ωB97X-D3(BJ) run on gaseous HfCpBr3⁻, doublet, anion of: tribromo(cyclopentadienyl)hafnium finished: minimum Hirshfeld spin population on any Br atom = 0.03, highest bromine atomic spin population (Hirshfeld) = 0.06